Crystal, Space group, Case, observed, Method, Result
ZrHfSnS6, "P3m1, No. 156", on the lattice of ZrHfSnSe6, -, rev-vdW-DF2, polycrystalline shear modulus in the Voigt-Reuss-Hill approximation 15.27 GPa; Hill-averaged Young's modulus 34.35 GPa; single-crystal elastic constant C11 98.04 GPa; single-crystal elastic constant C12 14.06 GPa; single-crystal elastic constant C13 -1.22 GPa
KTlHg2Sb2, P-3m1, -, -, r²SCAN, polycrystalline shear modulus in the Voigt-Reuss-Hill approximation 13.60 GPa; Hill-averaged Young's modulus 34.43 GPa; single-crystal elastic constant C11 68.30 GPa; single-crystal elastic constant C12 34.95 GPa; single-crystal elastic constant C13 11.49 GPa; single-crystal elastic constant C33 20.22 GPa
SrLaVO4, I4mm, -, -, SevenNet-0 (machine-learned potential), polycrystalline shear modulus in the Voigt-Reuss-Hill approximation 58.61 GPa; Hill-averaged Young's modulus 153.5 GPa; energy difference ΔE with respect to the Cmmm phase -7.25 meV/atom; Poisson's ratio νH in the Hill approximation 0.309; longitudinal acoustic velocity (polycrystalline average) 6.061 km s⁻¹; polycrystalline shear wave velocity 3.183 km s⁻¹
Cu5CoPd3Pt, "Pmm2, No. 25", -, -, EAM (force field), polycrystalline shear modulus in the Voigt-Reuss-Hill approximation 44.19 GPa; Hill-averaged Young's modulus 120.2 GPa; Poisson's ratio νH in the Hill approximation 0.360; longitudinal acoustic velocity (polycrystalline average) 4.199 km s⁻¹; polycrystalline shear wave velocity 1.963 km s⁻¹; Debye temperature ΘD from the average sound velocity 280.6 K
B4AlP3As2, Imm2, -, -, PET-OMAD-S (machine-learned potential), polycrystalline shear modulus in the Voigt-Reuss-Hill approximation 87.48 GPa; Hill-averaged Young's modulus 213.8 GPa; Poisson's ratio νH in the Hill approximation 0.222; Vickers hardness predicted by an empirical model 13.21 GPa; longitudinal acoustic velocity (polycrystalline average) 8.110 km s⁻¹; polycrystalline shear wave velocity 4.846 km s⁻¹
Pt3Cu4, R3m, -, -, PET-OMat-S (machine-learned potential), polycrystalline shear modulus in the Voigt-Reuss-Hill approximation 69.11 GPa; Hill-averaged Young's modulus 184.1 GPa; single-crystal elastic constant C11 319.8 GPa; single-crystal elastic constant C12 128.1 GPa; single-crystal elastic constant C13 120.1 GPa; single-crystal elastic constant C33 270.5 GPa
FePdS2, "P-6m2, No. 187", on the lattice of VPdS2, -, MACE-MPA-0 (machine-learned potential), polycrystalline shear modulus in the Voigt-Reuss-Hill approximation 28.48 GPa; Hill-averaged Young's modulus 73.29 GPa; single-crystal elastic constant C11 65.81 GPa; single-crystal elastic constant C12 32.39 GPa; single-crystal elastic constant C13 37.20 GPa; single-crystal elastic constant C33 249.2 GPa
FeSn4, "P4/mcc, No. 124", -, -, GGA-PBEsol, polycrystalline shear modulus in the Voigt-Reuss-Hill approximation 31.02 GPa; Hill-averaged Young's modulus 80.79 GPa; single-crystal elastic constant C11 109.7 GPa; single-crystal elastic constant C12 37.15 GPa; single-crystal elastic constant C13 51.83 GPa; single-crystal elastic constant C33 113.8 GPa
Sn3Se2Te, "P-3m1, No. 164", on the lattice of Ge3Se2Te, -, rev-vdW-DF2, polycrystalline shear modulus in the Voigt-Reuss-Hill approximation 30.98 GPa; Hill-averaged Young's modulus 83.50 GPa; Poisson's ratio νH in the Hill approximation 0.347
NaMgAsO4, "I-4, No. 82", -, -, GGA-PBEsol, polycrystalline shear modulus in the Voigt-Reuss-Hill approximation 17.67 GPa; Hill-averaged Young's modulus 46.90 GPa; single-crystal elastic constant C11 75.72 GPa; single-crystal elastic constant C12 32.97 GPa; single-crystal elastic constant C13 36.42 GPa
cristobalite-like GeSe2, I-42d, -, "GeSe2 (amorphous): shear modulus = 11 GPa, Young's modulus = 27.5 GPa", r²SCAN, polycrystalline shear modulus in the Voigt-Reuss-Hill approximation 12.96 GPa; Hill-averaged Young's modulus 31.88 GPa; single-crystal elastic constant C11 37.50 GPa; single-crystal elastic constant C12 -0.85 GPa; single-crystal elastic constant C13 20.67 GPa
Hg3Zn3SeTe5, "P3m1, No. 156", -, -, PET-MAD-S 1.6 (machine-learned potential), polycrystalline shear modulus in the Voigt-Reuss-Hill approximation 17.33 GPa; Hill-averaged Young's modulus 45.92 GPa; single-crystal elastic constant C11 63.49 GPa; single-crystal elastic constant C12 31.88 GPa; single-crystal elastic constant C13 28.93 GPa; single-crystal elastic constant C33 89.33 GPa
Al4N3P, "Amm2, No. 38", -, -, PET-OMat-S (machine-learned potential), polycrystalline shear modulus in the Voigt-Reuss-Hill approximation 76.81 GPa; Hill-averaged Young's modulus 194.9 GPa; Poisson's ratio νH in the Hill approximation 0.269; Vickers hardness predicted by an empirical model 11.60 GPa; longitudinal acoustic velocity (polycrystalline average) 9.121 km s⁻¹; polycrystalline shear wave velocity 5.130 km s⁻¹
Cr7Ni, Im-3m, -, -, PET-OMat-S (machine-learned potential), polycrystalline shear modulus in the Voigt-Reuss-Hill approximation 101.0 GPa; Hill-averaged Young's modulus 262.0 GPa; single-crystal elastic constant C11 326.3 GPa; single-crystal elastic constant C12 158.5 GPa; single-crystal elastic constant C44 114.4 GPa; Poisson's ratio νH in the Hill approximation 0.296
RhNiCuAl, "Pmmm, No. 47", -, -, PET-OMat-S (machine-learned potential), polycrystalline shear modulus in the Voigt-Reuss-Hill approximation 66.00 GPa; Hill-averaged Young's modulus 176.1 GPa; Poisson's ratio νH in the Hill approximation 0.334; longitudinal acoustic velocity (polycrystalline average) 5.622 km s⁻¹; polycrystalline shear wave velocity 2.807 km s⁻¹; Debye temperature ΘD from the average sound velocity 404.0 K
Na2MnF6, "C2/m, No. 12", on the lattice of Ag2MnF6, -, GGA-PBEsol, polycrystalline shear modulus in the Voigt-Reuss-Hill approximation 14.61 GPa; Hill-averaged Young's modulus 37.09 GPa; maximum spin magnetic moment on a single atom 2.504 Bohr magnetons; Poisson's ratio νH in the Hill approximation 0.270; longitudinal acoustic velocity (polycrystalline average) 3.967 km s⁻¹; polycrystalline shear wave velocity 2.228 km s⁻¹
Sr2MgH6, "P-3m1, No. 164", -, -, SevenNet-0 (machine-learned potential), polycrystalline shear modulus in the Voigt-Reuss-Hill approximation 25.54 GPa; Hill-averaged Young's modulus 63.30 GPa; single-crystal elastic constant C11 77.64 GPa; single-crystal elastic constant C12 20.42 GPa; single-crystal elastic constant C13 25.87 GPa; single-crystal elastic constant C33 65.15 GPa
MgYNi2, "P63/mmc, No. 194", -, -, MACE-MPA-0 (machine-learned potential), polycrystalline shear modulus in the Voigt-Reuss-Hill approximation 31.53 GPa; Hill-averaged Young's modulus 83.72 GPa; single-crystal elastic constant C11 120.3 GPa; single-crystal elastic constant C12 58.25 GPa; single-crystal elastic constant C13 65.33 GPa; single-crystal elastic constant C33 109.6 GPa
BaHOBr, "P63mc, No. 186", on the lattice of SrHOBr, -, MACE-MPA-0 (machine-learned potential), polycrystalline shear modulus in the Voigt-Reuss-Hill approximation 9.79 GPa; Hill-averaged Young's modulus 27.63 GPa; single-crystal elastic constant C11 64.22 GPa; single-crystal elastic constant C12 51.40 GPa; single-crystal elastic constant C13 35.82 GPa; single-crystal elastic constant C33 93.59 GPa
AuNi2IO6, "R3, No. 146", on the lattice of AgNi2IO6, -, PET-OMat-S (machine-learned potential), polycrystalline shear modulus in the Voigt-Reuss-Hill approximation 32.18 GPa; Hill-averaged Young's modulus 88.68 GPa; single-crystal elastic constant C11 204.1 GPa; single-crystal elastic constant C12 113.6 GPa; single-crystal elastic constant C13 77.10 GPa; single-crystal elastic constant C33 164.1 GPa
PbHg3Te4, P-43m, -, -, GGA-PBEsol, polycrystalline shear modulus in the Voigt-Reuss-Hill approximation 4.11 GPa; Hill-averaged Young's modulus 11.89 GPa; single-crystal elastic constant C11 43.72 GPa; single-crystal elastic constant C12 33.57 GPa; single-crystal elastic constant C44 3.57 GPa; Poisson's ratio νH in the Hill approximation 0.446
NaInCr2O8, "C2/m, No. 12", -, -, SevenNet-l3i5 (machine-learned potential), polycrystalline shear modulus in the Voigt-Reuss-Hill approximation 18.46 GPa; Hill-averaged Young's modulus 45.72 GPa; Poisson's ratio νH in the Hill approximation 0.238; longitudinal acoustic velocity (polycrystalline average) 4.019 km s⁻¹; polycrystalline shear wave velocity 2.356 km s⁻¹; Debye temperature ΘD from the average sound velocity 312.7 K
carbonyl sulfide (COS), "R3m, No. 160", -, -, MACE-MPA-0+D3(BJ) (machine-learned potential), polycrystalline shear modulus in the Voigt-Reuss-Hill approximation 2.93 GPa; Hill-averaged Young's modulus 7.84 GPa; single-crystal elastic constant C11 11.22 GPa; single-crystal elastic constant C12 6.55 GPa; single-crystal elastic constant C13 2.28 GPa; single-crystal elastic constant C33 29.85 GPa
Fe5Te4, I4/m, -, -, MACE-MPA-0 (machine-learned potential), polycrystalline shear modulus in the Voigt-Reuss-Hill approximation 25.94 GPa; Hill-averaged Young's modulus 66.91 GPa; single-crystal elastic constant C11 80.77 GPa; single-crystal elastic constant C12 42.63 GPa; single-crystal elastic constant C13 32.61 GPa; single-crystal elastic constant C33 100.2 GPa
Mn5CoNi, R3m, -, -, MEAM (force field), polycrystalline shear modulus in the Voigt-Reuss-Hill approximation 49.03 GPa; Hill-averaged Young's modulus 132.8 GPa; single-crystal elastic constant C11 237.2 GPa; single-crystal elastic constant C12 116.8 GPa; single-crystal elastic constant C13 104.8 GPa; single-crystal elastic constant C33 240.9 GPa
carbon monoxide (CO), "Fm-3m, No. 225", -, -, optPBE-vdW, polycrystalline shear modulus in the Voigt-Reuss-Hill approximation 114.6 GPa; Hill-averaged Young's modulus 278.4 GPa; energy difference ΔE with respect to the P213 phase 2639 meV/atom; Poisson's ratio νH in the Hill approximation 0.215; longitudinal acoustic velocity (polycrystalline average) 10.46 km s⁻¹; polycrystalline shear wave velocity 6.305 km s⁻¹
copper(I) tetrabromoaluminate (CuAlBr4), "I-4, No. 82", -, -, AM05, polycrystalline shear modulus in the Voigt-Reuss-Hill approximation 6.15 GPa; Hill-averaged Young's modulus 14.74 GPa; single-crystal elastic constant C11 13.65 GPa; single-crystal elastic constant C12 1.25 GPa; single-crystal elastic constant C13 8.00 GPa
Ba2PBr, "R-3m, No. 166", -, -, GGA-PBEsol, polycrystalline shear modulus in the Voigt-Reuss-Hill approximation 16.61 GPa; Hill-averaged Young's modulus 42.09 GPa; single-crystal elastic constant C11 56.54 GPa; single-crystal elastic constant C12 18.27 GPa; single-crystal elastic constant C13 20.88 GPa
NiAg8, "I4/mmm, No. 139", -, -, PET-OMat-S (machine-learned potential), polycrystalline shear modulus in the Voigt-Reuss-Hill approximation 24.37 GPa; Hill-averaged Young's modulus 67.41 GPa; single-crystal elastic constant C11 137.5 GPa; single-crystal elastic constant C12 62.90 GPa; single-crystal elastic constant C13 88.70 GPa; single-crystal elastic constant C33 111.4 GPa
La3Ag3Si2Ge, "P-62m, No. 189", -, -, r²SCAN, polycrystalline shear modulus in the Voigt-Reuss-Hill approximation 37.30 GPa; Hill-averaged Young's modulus 95.72 GPa; single-crystal elastic constant C11 105.9 GPa; single-crystal elastic constant C12 45.71 GPa; single-crystal elastic constant C13 58.52 GPa; single-crystal elastic constant C33 134.2 GPa
In3Al4AsBi6, "R3m, No. 160", -, -, PET-OMAD-S (machine-learned potential), polycrystalline shear modulus in the Voigt-Reuss-Hill approximation 20.31 GPa; Hill-averaged Young's modulus 52.49 GPa; single-crystal elastic constant C11 72.55 GPa; single-crystal elastic constant C12 28.96 GPa; single-crystal elastic constant C13 24.62 GPa; single-crystal elastic constant C33 78.14 GPa
Ag3Te6BrCl2, "P1, No. 1", -, -, PET-OMat-S (machine-learned potential), polycrystalline shear modulus in the Voigt-Reuss-Hill approximation 9.22 GPa; Hill-averaged Young's modulus 24.98 GPa; Poisson's ratio νH in the Hill approximation 0.354; longitudinal acoustic velocity (polycrystalline average) 2.695 km s⁻¹; polycrystalline shear wave velocity 1.281 km s⁻¹; Debye temperature ΘD from the average sound velocity 137.3 K